Simulation summary

[r2SCAN+rVV10] bare TiSi2 (001) substrate (C54 phase), surface Ti atom (bonded to 8 Si, and to Cl of the adsorbate; level with the adsorbate-free surface's top heavy atom; one of 3 alike) beside reacted WCl5 (split into Cl4W (on Si and Ti) and Cl (on Ti)), coverage 0.64 per nm² (remark: the thin slab distorts; the surface is metastable, as it has a lower form; other products may be lower): shortest bond length Ti-Si = 2.60 Å, longest bond length Ti-Si = 2.86 Å, bond length Ti-Cl (to the adsorbate) = 2.87 Å